First-principles data

## L12 TiIr3 [Pm-3m], (111) surface, 11.1 Å film
LDA results
remark: doubtful: it includes the strain energy of another functional's geometry
surface energy: 3.00 J/m2

## AgBr₃ [R3̄m, #166]
PET-OMAD-S (machine-learned potential) results
energy of formation: -0.29 eV/atom

## SbSeO [C2, #5]
rev-vdW-DF2 results
mean electron mass: 0.41 m_e

## NbV₂W₉ [Immm, #71]
r2SCAN results
volume: 15.6 Å³/atom

## Rb₂NiSb₂, (100)-cut slab, about 7 Å thick, orientation given in the ordered crystal's axes, with phosphorus in place of the outermost antimony
HSE06 results
theoretical smallest direct gap: 1.735 eV

## HfCr₂Al₅ [C2/m, #12], Nb_Hf defect, substitution level 1/4
HSE06 results
density of states within about 0.4 eV of the Fermi level: 0.240 states/eV per atom
spin polarisation near the Fermi level: -10.03 %
net spin moment of the cell: 28.65 μB
largest spin moment on one atom: 3.646 μB

## NbW₃(110) surface [Fm3̄m, #225], slab thickness = 6.7 Å
HSE06 results
work function: 4.83 eV

## YNi₄As₂ [P4₂/mnm, #136]
r2SCAN results
density of states within about 0.4 eV of the Fermi level: 0.732 states/eV per atom

## SiGe₃C₄ [Amm2, #38]
HSE06 results
theoretical band gap: 2.98 eV

## rocksalt lutetium monosulfide, Cl_S defect, Cl doping level: 25%
PBEsol results
density of states within about 0.4 eV of the Fermi level: 0.481 states/eV per atom

## V₈Co [I4/mmm, #139], Va_V⁰ defect (next to 1 Co and 13 V), 27-atom cell, Co-rich growth conditions
r2SCAN results
defect formation energy: 2.64 eV

## TaV3Pt4 [Fmm2]
r2SCAN+D3(BJ) results
density of states within about 0.4 eV of the Fermi level: 0.875 states/eV per atom
energy of mixing from VPt and TaPt in the Pmma structure: 2.259 meV/atom